First-principles data

formula	system	functional	remark	result
Si-H-terminated α-cristobalite SiO2(101) (4.9 groups/nm²)	reaction Si-H* + Mo(PhEt)2 → Si-Mo(PhEt)(PhEt·H)* (Mo(PhEt)2 = bis(ethylbenzene)molybdenum), 1.63 nm² cell	optB88-vdW//r2SCAN+rVV10	not checked against measurements; the path runs on past a lower product	reaction energy with the products still adsorbed, referenced to the separated reactants 0.57 eV
bare Ru(0001)	reaction Hf(NMe2)4 → C8H23HfN4* + H* (by C-H scission; Hf(NMe2)4 = tetrakis(dimethylamido)hafnium) at a full inhibitor layer of pentanenitrile (bound by BuCN → C5H8N* + ½ H2; 2.5 per nm²), 1.57 nm² cell, gas at 10 Pa	transition-state theory on optB88-vdW//r2SCAN+rVV10	not checked against measurements; assumes that the H is carried off; with estimated vibrations	lg(r_net / s⁻¹) per site, competing pathways excluded, T = 150 °C -1.4; lg(r_net / s⁻¹) per site, competing pathways excluded, T = 250 °C -2.4; lg(r_net / s⁻¹) per site, competing pathways excluded, T = 350 °C -3.0
W(110) with a (2×1) array of threefold-coordinated O adatoms at a coverage of 0.5 ML	reaction [C6H6N]* + Ru(EtCp)2 → EtCp* + [C6H6N]Ru(EtCp) (Ru(EtCp)2 = bis(ethylcyclopentadienyl)ruthenium) at a full inhibitor layer of aniline (bound by aniline → C6H6N* + ½ H2; 3.5 per nm²), less one molecule per cell,, 1.70 nm² cell, gas at 10 Pa	transition-state theory on optB88-vdW//r2SCAN+rVV10	not checked against measurements; a lower path may exist; an inhibitor lifts off the surface, over an unknown barrier; from a constrained structure, not a true saddle; the final products' energy is unknown; with estimated vibrations	lg(r_net / s⁻¹) per site, competing pathways excluded, T = 150 °C -28.6; lg(r_net / s⁻¹) per site, competing pathways excluded, T = 250 °C -22.4; lg(r_net / s⁻¹) per site, competing pathways excluded, T = 350 °C -18.9
amorphous HfO2 with 6.7 OH per nm²	reaction C2H5S2* + H* → ethanedithiol at a full inhibitor layer of 1,2-ethanedithiol (bound by ethanedithiol + OH* → C2H5S2* + H2O; 3.3 per nm²), 1.19 nm² cell	transition-state theory on r2SCAN+rVV10	this method missed its lab check on layers' densities and losses; one patch of a glass that a learned potential made	log10 of the rate coefficient for desorption of the gaseous product in s⁻¹ at 250 °C 6.7
NH/TiN(111) (1 ML, adsorbed at the next-layer N sites)	reaction N-H* + RuCp2 → N-Ru(C5H5)* + CpH (RuCp2 = bis(cyclopentadienyl)ruthenium), 0.93 nm² cell	rev-vdW-DF2//r2SCAN+rVV10	not checked against measurements	ΔEr for non-interacting reactants going to non-interacting products 0.81 eV
Cu(111) (clean surface)	reaction Hf(MeCp)2Me2 → C14H19Hf* + H* (by C-H scission; Hf(MeCp)2Me2 = dimethylbis(methylcyclopentadienyl)hafnium), 1.48 nm² cell, gas at 10 Pa	transition-state theory on r2SCAN+rVV10	this method missed its lab check on sticking probabilities; assumes that the H is carried off	lg(r_net / s⁻¹) per site, competing pathways excluded, T = 150 °C -0.9; lg(r_net / s⁻¹) per site, competing pathways excluded, T = 250 °C -0.5; lg(r_net / s⁻¹) per site, competing pathways excluded, T = 350 °C -0.5; lg(r_net / s⁻¹) per site, competing pathways excluded, T = 450 °C -0.4
amorphous Si3N4 surface with 4.3 NH2 nm⁻² and 4.3 NH nm⁻²	reaction N-H* + Ru(acac)2(CO)2 → N-Ru(acac)(CO)2* + Hacac (Ru(acac)2(CO)2 = bis(acetylacetonato)dicarbonylruthenium), 2.33 nm² cell, gas at 10 Pa	transition-state theory on r2SCAN+rVV10	not checked against measurements; its edge-sharing tetrahedra may be unusually reactive; one patch of a glass that a learned potential made; the slab has a lower form	EA (Arrhenius) for volatile product desorption at 250 °C 1.04 eV; base-10 logarithm of the Arrhenius A factor for release of the gaseous product from the surface, in s⁻¹, at 250 °C 19.8; log10 of the rate coefficient for desorption of the gaseous product in s⁻¹ at 250 °C 9.8
amorphous Al2O3 with 7.2×10¹⁴ OH/cm²	reaction C10H23Si* + H2 → C10H24Si + H* at a full inhibitor layer of (dimethylamino)dimethyl(octyl)silane (bound by SiMe2(nOct)(NMe2) + H* → SiC10H23* + C2H7N; 2.7 per nm²), 1.11 nm² cell, gas at 10 Pa	transition-state theory on rev-vdW-DF2//r2SCAN+rVV10	r2SCAN+rVV10 missed its lab check on layers' densities and losses; a lower path may exist; crowded by its periodic images; includes a surface proton's move; one patch of a glass that a learned potential made; other bonds change too; the slab has a lower form; with estimated vibrations	decadic logarithm of the rate coefficient in s⁻¹ for reaction out of the adsorbed state at 250 °C -10.7